Simulation summary

According to PBEsol ΔSCF on r²SCAN+rVV10 geometries, a surface Al atom (bonded to 2 F and 2 O, and to O of the adsorbate; 1.2 Å below the adsorbate-free surface's top heavy atom) beside adsorbed atomic O on amorphous Al2O3 with 7.2 F per nm² (coverage 0.90 per nm²) (remark: its lab check passed, but had no case like this; one small patch, and a learned potential made the glass; the surface is metastable, as it has a lower form; its calibration, in a metal, may not carry over; a bond of the surface opens) has a core-level Al 2p3/2 binding energy (from the vacuum level of the adsorbate-free surface, calibrated to one measured line) of 80.30 eV.